Calculated properties

At the r2SCAN meta-GGA level, Zr4AlGa (I422) shows an electrical resistivity at 300 K of 43.9 uOhm cm.
According to DFT-LDA, Ba2LaSbO6 (#148) has a computed Eg (direct) of 4.137 eV.
At the DFT-LDA level, AlCu (P6/mmm) (+1.2% uniaxial strain along [1-100]) shows a computed energy band gap of 0.00 eV. Experiment gives unstrained AlCu (C2/m) a band gap of 0 eV (metallic, no gap).
According to DFT (PBEsol), intermetallic Sc4Au4Cu3Ag (#107) has an atomic volume of 16.7 Å^3/atom.
According to DFT (PBEsol), ordered InP0.2As0.8 (#119) (+2.4% (001) biaxial strain) has an atomic volume of 28.2 Å^3/atom.
At the rVV10 level, titanium molybdenum rhenium sulfide (TiMoReS6) (#8) shows a lowest optical phonon frequency at Γ (imaginary shown as negative) of 107.3 cm^-1.
At the MS0 level, hafnium zirconium vanadium nitride (HfZrVN2) (#160) (lattice fixed to that of HfZrNbN2) shows an average DOS within approximately ±0.2 eV of the Fermi level of 0.500 states/eV per atom.
At the DFT (PBEsol) level, Zr2NbC2N (#164) shows a lowest optical phonon frequency at Γ (imaginary shown as negative) of 144.8 cm^-1, a phonon-limited basal-plane resistivity at 300 K of 17.67 uOhm cm, a phonon contribution to the c-axis resistivity at 300 K of 29.18 uOhm cm, a total EPC strength λ of 0.499 and an electron mean free path λ (300 K) of 6.903 nm.